- V_O–2H complex near the interface of a-Al<sub>2</sub>O<sub>3</sub> on a-SiO<sub>2</sub>, 0.6 Å into the a-Al<sub>2</sub>O<sub>3</sub> from interface 1: HSE (remark: one site in one model; the passivant doesn't stay bonded at the defect; includes a wider rearrangement of the stack; an unsure charge correction; its depth differs with its charge; this method missed its lab check) (+4/+2) charge transition level above the VBM of amorphous Al<sub>2</sub>O<sub>3</sub> 1.81 eV
- Ba-substituted perovskite SrTiO<sub>3</sub> (1 Ba on Sr sites per 4 formula units), (111) film at +2% biaxial strain, space group Pm, pseudocubic axes a ≤ b ≤ c: LDA (remark: not checked against measurements; for one orientation of the dopants; its symmetry isn't settled) lattice parameter a 3.918 Å, lattice constant b 3.919 Å, unit-cell dimension c 3.919 Å, volume per formula unit 60.12 Å3, mean metal–anion–metal bridging angle between octahedra 173.5 deg, greatest deviation of any interaxial angle from 90° 1.1 deg
- cobalt disilicide, type-B ledge (close-packed, with a triangular microfacet as its riser) on the (111)-oriented surface, fluorite-type, no reconstruction, one-trilayer-high step from the (110) vicinal surface, 4.3 Å wide terraces with full Si-Co-Si termination, edge termination ranked third in stability by PBEsol at the midpoint of the chemical potential range, minimum coordination number 4 (on Co), Si-deficient by 1 atom per period with respect to the crystal and its terraces, at the Co site with coordination number 7 within 2.76 Å: GGA-PBEsol displacement u<sub>⊥</sub> from the bulk lattice site (normal to the vicinal plane, positive outwards) 0.10 Å, mean signed deviation of bond lengths from their bulk values 0.8 %, ε<sub>d</sub> − E<sub>F</sub> (occupied states only) -2.23 eV
- α-quartz silica (P3<sub>2</sub>21), substitutional iron impurity at the silicon site (Fe<sub>Si</sub>), charge -1, spin 5/2, about C2 symmetry, nucleus: O with 1 Si at 1.58 Å and 1 Fe at 1.84 Å, 1.84 Å from the atom with the most spin, mean of 2 alike: r²SCAN on HSE06 geometries (remark: in a test radical the isotropic part was over 25% off the all-electron value) ¹⁷O isotropic hyperfine coupling constant -18.2 MHz, b(¹⁷O) in A∥ = a + 2b -1.99 MHz
- an O vacancy with added 2 F near the interface of SiO2 on the polar faces of 4H-SiC, 0.9 Å into the amorphous SiO2 from interface 1, the Si face, (0001), of 4H-SiC against SiO2: HSE (remark: one site in one model; not checked against measurements) binding energy (positive if bound) relative to 2 separate atoms of interstitial F 3.2 Å into the amorphous SiO2 (Fermi level at the VBM of 4H-SiC) 7.31 eV, binding energy (positive if bound) relative to 2 separate atoms of interstitial F 3.2 Å into the amorphous SiO2 (Fermi level at mid-gap of 4H-SiC) 5.20 eV, binding energy (positive if bound) relative to 2 separate atoms of interstitial F 3.2 Å into the amorphous SiO2 (Fermi level at the CBM of 4H-SiC) 2.07 eV
- a-InGaO (In:Ga = 1:1), In atom (neighbours O at 2.05, 2.05, 2.08 and 2.25 Å; nearest metal Ga at 3.03 Å; 1.97 Å from the defect) with the most spin in its sphere at an O vacancy (charge +1; the missing O was bonded to 3 In; nearest metals In at 2.0 Å, In at 2.0 Å, In at 2.4 Å, Ga at 3.2 Å and In at 3.5 Å): HSE06 on r²SCAN geometries (remark: not checked against measurements; a learned potential made the glass; this method's Ga and In couplings were 30 to 70% too small in two measured radicals; the isotropic part lacks core polarization; this form is never the stable one in HSE06) isotropic hyperfine constant A<sub>iso</sub> of ¹¹⁵In 2042 MHz, ¹¹⁵In A-tensor principal value (smallest by absolute value) 1980 MHz, principal value of A(¹¹⁵In) with the second-largest magnitude 1985 MHz, principal value of A(¹¹⁵In) with the largest magnitude 2159 MHz
- surface site with coordination number 5 on α-AlF<sub>3</sub>(01-12), reaction Al(Me2amd)* + F* + H(Me2amd)(g) → Al(Me2amd)2* + HF(g) (Me2amd = N,N'-dimethylacetamidinate) at a top Al atom (originally bonded to 5 F), simulation cell with a 1.92 nm² cross-section parallel to the surface: rev-vdW-DF2//r²SCAN+rVV10 (remark: not checked against measurements; a state may be metastable) energy change on ligand uptake 1.81 eV
- gas-phase ion-pair formation e⁻ + α-terpinene → C7H9⁻ (SMILES CC1=CC=[C]CC1) + iPr⁺ + e⁻, parent molecule: 1-isopropyl-4-methyl-1,3-cyclohexadiene: CCSD(T)//ωB97X-D3(BJ) (remark: not checked against measurements) 0 K thermochemical threshold energy 10.75 eV
- borophosphosilicate glass with three B and two P to 14 Si (modelled as Si28B6P4O75), one triplet O2 molecule, at one cell's lowest site, centred 3.01 Å from the nearest atom of the undisturbed glass, closest contact O to O 3.05 Å, at rest: r²SCAN+rVV10 (remark: the glass is a bond-switching model; the search can miss sites where the gas takes an electron or reacts) molecular Bader charge -0.02 e, guest-to-free-molecule spin moment ratio 0.99, internuclear distance of the molecule's bond 1.226 Å, maximum displacement magnitude among the glass matrix atoms 0.07 Å, ΔE<sub>strain</sub> of the amorphous host 0.00 eV
- reaction Rh(acac)3* → Rh(CH3C(O)CHC(CH2)O)(acac)2* + H* on Rh(111) precovered with 2.5 CH3 per nm², 1.57 nm² cell, acac: acetylacetonate: r²SCAN+rVV10//rev-vdW-DF2 (remark: the same calculation in rev-vdW-DF2 missed its lab check on clean surfaces' barriers; the search may have missed a lower arrangement of the layer; any barrier to entering the layer is left out; the slab's lower magnetic state isn't used) transition-state energy relative to the gas-phase reactant -2.45 eV
- bare amorphous InGaZnO4, O atom (bonded to H and O; donating an H bond to O) of intact adsorbed H2O2, coverage 0.86 per nm²: r²SCAN on r²SCAN+rVV10 geometries (remark: one small patch, and a learned potential made the glass; at best metastable, as a reacted form is lower) ground-state Bader charge of O -0.67 e
- Al(C<sub>2</sub>H<sub>5</sub>)F<sub>2</sub> on Al-terminated Al<sub>3</sub>Ti(110): optB88-vdW//rev-vdW-DF2 (remark: the same calculation in rev-vdW-DF2 missed its lab check on binding energies) harmonic ΔG<sub>ads</sub> at 200 °C, 10 Pa -0.58 eV, harmonic ΔG<sub>ads</sub> at 300 °C, 10 Pa -0.30 eV, harmonic ΔG<sub>ads</sub> at 400 °C, 10 Pa -0.02 eV
- the reaction 12 Al(CH3)2Cl(g) + ScI3(g) → Al3Sc(s) + 6 Al(CH3)Cl2(g) + 3 AlI(g) + 18 CH3(g): optB88-vdW//rev-vdW-DF2 (remark: this method missed its lab check, putting depositions too far uphill) reaction energy (electronic) 36.81 eV, Gibbs free energy of reaction at 200 °C and 1 bar partial pressure of each gas 26.62 eV, Gibbs free energy of reaction at 300 °C and 1 bar partial pressure of each gas 24.85 eV, Gibbs free energy of reaction at 400 °C and 1 bar partial pressure of each gas 23.08 eV
- clean tungsten (110) surface, isopropoxodimethylaluminium adsorbed on a full inhibitor layer of aniline (bound by aniline → C6H6N* + ½ H2; 2.0 per nm²), less one molecule per cell,, 1.48 nm² periodic slab, gas held at 10 Pa: transition-state theory on optB88-vdW//r²SCAN+rVV10 (remark: not checked against measurements; with estimated vibrations) log₁₀ of the equilibrium fractional surface coverage of the undissociated molecule at 250 °C, reactions excluded 0.0
- ferroelectric orthorhombic hafnium oxide, hydrogen hopping between interstitial positions, path: the lowest for long-range travel along one line, charge +1: r²SCAN (remark: a rival form or path lies close; not checked against measurements) migration volume (positive if pressure raises the barrier) 0.4 Å3, strain derivative of the migration barrier for biaxial strain in the (001) plane (tensile positive) -43 meV/%, strain sensitivity of the diffusion (migration) barrier, ∂E<sub>m</sub>/∂ε, uniaxial stress along [100], tension positive -15 meV/%
- aqueous equilibrium [Y(H2O)8]³⁺ + C2H4O7P2⁴⁻ ⇌ [Y(C2H5O7P2)(OH)(H2O)6]⁻ + H2O, ligand, in any protonation state: 1-hydroxyethane-1,1-diphosphonate: PBE0-D3(BJ)/SMD//B3LYP-D4 with no outer waters (remark: the same calculation in ωB97M-V/SMD missed its lab check; the method's mean absolute error on like measurements is 8.8 log units) base-10 logarithm of the binding constant K at 25 °C 30.0